First-principles data

compound; case; theory; remark; bond dissociation energy at 0 K [eV]
gas-phase dissociation Se(vinyl)2 → Se(vinyl) + C2H3; -; r2SCAN-D4//ωB97X-D3(BJ); not checked against measurements; 2.83
vapor-phase elimination of atomic Cl from SnOCl to give SnO; -; CCSD(T)//ωB97X-D3(BJ); not checked against measurements; 1.67
gas-phase dissociation Rh(OMe)2 → Rh(OMe) + OCH3; -; PBE0-D3(BJ)//ωB97X-D3(BJ); not checked against measurements; 2.98
gas-phase dissociation CH2C≡CH → CH2C + CH; parent molecule: propargyl radical; B2GP-PLYP-D3(BJ)//ωB97X-D3(BJ); not checked against measurements; 6.83